Computed values

Os [P6₃/mmc], in shear on (0001) along [2-1-10], other stresses relaxed
functional: DFT-r2SCAN
remark: past the first instability in r2SCAN
Os–Os distance for the most elongated Os–Os neighbor pair under 10.5% shear strain: 2.823 Å
Os–Os distance for the most elongated Os–Os neighbor pair under 12.2% shear strain: 2.854 Å
Os–Os distance for the most elongated Os–Os neighbor pair under 14% shear strain: 2.886 Å
Os–Os distance for the most elongated Os–Os neighbor pair under 15.6% shear strain: 2.916 Å
Os–Os distance for the most elongated Os–Os neighbor pair under 17.5% shear strain: 2.956 Å
Os–Os distance for the most elongated Os–Os neighbor pair under 21% shear strain: 3.036 Å